W(110), with half a layer of O in threefold hollows (2×1), Ti atom (in C6H18N3Ti; bonded to 3 N, and to 2 O of the surface) of the adsorbed product of the step Ti(NMe2)4 → Ti(NMe2)3* + NMe2*, coverage 0.88 per nm² | PBEsol ΔSCF on r²SCAN+rVV10 geometries (remark: not checked against measurements; the product may have lower forms; less sure for a transition metal in a compound) | core-level Ti 2p3/2 binding-energy shift (relative to Ti bonded to 4 N in gaseous Ti(NMe2)4, after adding the adsorbate-free surface's work function): 0.00 eV
AlP (F-43m) with S on 1.56% of the P sites (3.8×10²⁰ cm⁻³), periodic array of neutral dopants, at the undoped r2SCAN lattice, no spin-orbit coupling | r²SCAN (remark: not checked against measurements) | valence-band shift ΔEv relative to the undoped crystal, aligned at the host cores: -0.022 eV | fraction of spectral weight preserved at the valence band edge: 97 % | VBM weight on S: 0.3 % | EC(doped) − EC(undoped) with the host cores aligned: -0.028 eV | conduction-band-edge spectral weight after doping: 99 % | sulfur character of the conduction band edge: 1.4 %
amorphous In-Ga-Zn-O (In:Ga:Zn = 1:1:4), Ga atom (bonded to 5 O; 3.70 Å from the defect) at interstitial H (charge -1; as H on metal; nearest metals Zn at 1.8 Å, Ga at 1.8 Å, Zn at 2.2 Å, Zn at 2.5 Å and Zn at 2.7 Å) | r²SCAN (remark: not checked against measurements; a learned potential made the glass; usually not the lowest form at this charge; without the cell's charged background, about 0.2 eV higher per unit of positive charge; with the core hole its sign may differ) | initial-state Ga 1s core-level binding energy shift relative to the Ga average in the defect-free film: 0.06 eV | ΔEB(Ga 1s, initial state) with respect to the same site in the defect-free cell: -0.04 eV
diamond (carbon), defect pair of Be on a lattice site and N on a lattice site (BeC–NC), charge +1, spin 1, about C3v symmetry, nucleus: C with 4 C at 1.53 to 1.55 Å, 2.42 Å from the atom with the most spin, mean of 3 alike | HSE | carbon-13 contact hyperfine coupling: 5.90 MHz | dipolar ¹³C hyperfine coupling constant T (A∥ = a_iso + 2T): 2.22 MHz | Voronoi atomic spin population ρ: 0.030 electrons | s-orbital spin population in the atom's PAW sphere: 0.002 electrons | Np↑ − Np↓ in the atom's PAW sphere: 0.023 electrons